Experimentally, FeF2 (P42/mnm) has an ordered moment of 4 μB (for Fe, 23 K). Experimentally, FeF2 (amorphous) has a saturation moment per atom of 1.3 μB (film, approximate; saturated at high field, below 21 K, magnetization). We ran r2SCAN+U on rutile ferrous fluoride (P4₂/mnm) and found that its largest atomic moment is 3.45 μB, its magnetisation is 0.00 T and its lead of parallel spins over the best other order is -19 meV per magnetic atom.
When trigonal SrMg₂Sb₂ (P3̄m1) is calculated with r2SCAN, the formation energy is -0.94 eV per atom.
When ZrO2 (P42/nmc) is measured, the density is 6.1 g/cm³ (tetragonal). When ZrO2 (monoclinic, P21/c) is measured, the cohesive energy is 7.562 eV per atom (0 K). When tetragonal zirconium oxide (ZrO₂) (P4₂/nmc) is calculated with r2SCAN+rVV10, the density is 6.09 g/cm³, the energy above competing phases is 20 meV/atom and the cohesive energy is 7.67 eV/atom.
When monoclinic Sr₂CuTaO₆ (C2/m) is calculated with HSE06, the density is 7.06 g/cm³.